First-principles data

r²SCAN predicts that ScCo3C (space group Cmcm) has a density of 6.30 g/cm³, an energy above competing phases of 148 meV/atom, a cohesive energy of 5.27 eV/atom and a states at Fermi level of 0.40 per eV per atom.